Calculated properties

When an isolated B adatom on a 1T-ZrS$_{2}$ monolayer is calculated with r²SCAN+rVV10 (remark: may depend on the cell and k-mesh), the d(ad–S), shortest, most stable site is 1.90 angstrom, the height above the topmost atom of the clean surface at the most stable adsorption site is -0.12 angstrom, the atoms-in-molecules (AIM) charge at the lowest-energy site is 0.98 e and the absolute Hirshfeld spin moment of the adatom at its most stable site is 0.00 Bohr magnetons.

When an isolated P adatom on a 1T-SnS$_{2}$ monolayer is calculated with r²SCAN+rVV10, the nearest-neighbor S distance at the saddle point of the minimum-barrier hop is 2.01 angstrom, the Δz from the clean surface's topmost atom, at the saddle point of the hop with the lowest activation energy is 1.60 angstrom, the Bader charge at the transition state of the lowest-barrier hop is 0.51 e and the unsigned Hirshfeld spin moment of the adatom in the transition state for the easiest hop is 0.60 Bohr magnetons.

We ran r²SCAN+rVV10 on an isolated Ru adatom on a 1T-PtS$_{2}$ monolayer (remark: a lower site may have been missed; the adatom is metastable, as it's lower once it enters or rearranges the surface; functionals disagree on its spin) and found that its d(ad–S), shortest, most stable site is 2.11 angstrom, its height above the topmost atom of the clean surface at the most stable adsorption site is 0.53 angstrom, its atoms-in-molecules (AIM) charge at the lowest-energy site is 0.62 e and its absolute Hirshfeld spin moment of the adatom at its most stable site is 1.53 Bohr magnetons.